TeSe3O8 in C2 by r2SCAN (remark: doubtful: the cell and its end members may not have kept one structure) => mixing energy relative to TeO₂ and SeO₂ in the P41212 structure -11.15 meV atom⁻¹